DFT results

scalar-relativistic CCSD(T) predicts that a single gas-phase pair of neutral Cs and Ta atoms (lowest state found, impact parameter b = 0, vs. Ecm) (remark: not checked against measurements) has a minimum interatomic separation R_min in a collision at 300 eV of 1.016 Å.
HSE06-D3(BJ)//r2SCAN+rVV10 gives the reaction N-H* + PCl3 → N-PCl2* + HCl on amorphous Si2N2O with 1.7 NH2, 3.4 OH and 3.4 NH per nm² (1.18 nm² cell) (remark: not checked against measurements; its edge-sharing tetrahedra may be unusually reactive; one patch of a glass that a learned potential made; the slab has a lower form) a reaction energy between isolated reactants and isolated products of -0.34 eV.
optB88-vdW//rev-vdW-DF2 gives the reaction SiH3OC(CH3)(CHC(CH3)(O))* → SiH2OC(CH3)(CHC(CH3)(O))* + H* on Mo(321) (remark: not checked against measurements; a lower, chelated state may have been missed) a reaction energy with each species adsorbed separately of -1.19 eV.
r2SCAN+rVV10 gives wurtzite-structure AlN containing 4.17 at.% lithium and 8.33 at.% silicon relative to total cations (fully relaxed, single Al42Si4Li2N48 SQS) an average Born effective charge of Al perpendicular to the c axis of 2.54 e, a mean Z*33 of Al (3 ∥ c) of 2.70 e, an average Born effective charge of Si perpendicular to the c axis of 3.08 e, a mean Z*33 of Si (3 ∥ c) of 3.23 e, an average Born effective charge of Li perpendicular to the c axis of 0.88 e and a mean Z*33 of Li (3 ∥ c) of 0.94 e.
PBEsol on rescaled r2SCAN geometries (VASP) gives Sb_Si at a triple Shockley stacking fault (3SSF) of type (5,3) on (0001) in SiC (P6_3mc, no. 186) (4H polytype, Zhdanov notation read towards the Si face, charge state +1) (remark: not checked against measurements; uncertain by about 0.01 eV from the potential step across the fault) a segregation energy (on the site nearest the fault plane, negative if bound, from the bulk's hexagonal site, from the side of the polar fault on which the guest's energy is lower) of 0.181 eV and a segregation energy (on the lowest site near the fault, negative if bound, from the bulk's hexagonal site, from the side of the polar fault on which the guest's energy is lower) of 0.112 eV.
transition-state theory on r2SCAN+rVV10 predicts that the reaction MoCl5 → MoCl4* + Cl* at a full inhibitor layer of 1-hexyne (bound by BuCCH → C6H9* + ½ H2; 5.4 per nm²) on clean W(110) (1.48 nm² slab cell, gas phase at 10 Pa) (remark: not checked against measurements; an unconfirmed saddle; the adsorbed precursor is ionized, so this holds only at about one per cell; the product can fall back, so it assumes a further step that takes 1 s; the top may be a constrained point on the way into the layer; with estimated vibrations) has a log10 of the site-normalised net rate (s⁻¹) at 250 °C, parallel reactions not considered of -13.2, a log10 of the site-normalised net rate (s⁻¹) at 400 °C, parallel reactions not considered of -13.4 and a log10 of the site-normalised net rate (s⁻¹) at 550 °C, parallel reactions not considered of -13.5.
HSE06 gives a Si dangling bond (backed by three Si) with added F near the interface of Al2O3 on Si(001) (0.6 Å into the Si from interface 2, the lower (001) face of Si against Al2O3) (remark: one site in one model; the site was built around H, so may be tight; a lower structure may be missing; not checked against measurements) a passivation reaction energy referenced to molecular F2 (EF at Si mid-gap, negative = exothermic) of -4.99 eV and an energy change on passivation by HF, giving off 1/2 H2, with the Fermi level at the centre of the silicon band gap (negative if energy is released) of -2.09 eV.
BEEF-vdW on rescaled rev-vdW-DF2 geometries gives a single nitrogen solute atom on a substitutional site 2.2 Å below the (111) surface of rhodium (N displaced from the lattice site after relaxation) (remark: the same calculation in rev-vdW-DF2 missed its lab check on pure metals) a formation energy of substitutional N at the Rh site relative to NH3(g) − 3/2 H2(g) and Rh(s) of 3.07 eV and a solute segregation energy (zero at the corresponding site 4.3 Å deep, negative where this site is more stable) of -0.67 eV.
LC-ωPBE-D3(BJ)/SMD//B3LYP-D4 predicts that the aqueous cleavage of the Si-H bond of Si(AsH2)(SiH3)(OH)-H (a cluster model of silicon with arsenic) by water (3 additional explicit water molecules, pure water, associative mechanism) (remark: this method missed its lab check) has a ΔG(separated reactants → reactant complex) at 25 °C of 13.9 kJ/mol, a Gibbs free energy of the first transition state (Si-O bond formation and 2 H transfers) relative to the separated reactants at 25 °C of 96.7 kJ/mol, a Gibbs free energy of the intermediate (adduct) relative to the separated reactants at 25 °C of 95.1 kJ/mol, a Gibbs free energy of TS2 (Si–H bond cleavage with H transfer) relative to the separated reactants at 25 °C of 99.0 kJ/mol and a free energy of the product complex with respect to the isolated reactants at 25 °C of -66.0 kJ/mol.
r2SCAN+rVV10 gives the reaction OH* + PhSH → SPh* + H2O (PhSH = benzenethiol) on methylated a-SiO2 representing SiOCH, with surface densities of 2.8 nm⁻² for Si-CH3 and 1.4 nm⁻² for OH (surface cell area 1.45 nm²) (remark: this method missed its lab check on barriers; one patch of a glass that a learned potential made; the slab may have a lower form) an activation energy Ea referenced to the adsorbed state of 1.81 eV and an apparent activation energy relative to the separated reactants of 1.00 eV.
CCSD(T)//ωB97X-D3(BJ) predicts that electron-impact dissociative attachment of GaBrI gas forming GaBr and I⁻ (remark: not checked against measurements) has a thermochemical threshold Eth(0 K) of -2.09 eV.
PBEsol ΔSCF on r2SCAN+rVV10 geometries predicts that a surface Hf atom (bonded to 6 O, and to N of the adsorbate; 1.0 Å below the adsorbate-free surface's top heavy atom) beside the adsorbed product of the step O-H* + Sn(NMe2)4 → O-Sn(NMe2)3* + HNMe2 on hydroxylated monoclinic HfO2(001) surface (7.6 bridging OH/nm²) (surface coverage 0.95 nm⁻²) (remark: its lab check passed, but had no case like this; its calibration, in a metal, may not carry over; the product may have lower forms; less sure for a transition metal in a compound) has a BE(Hf 4f7/2) relative to E_vac of the surface prior to adsorption (single-line experimental calibration) of 20.94 eV.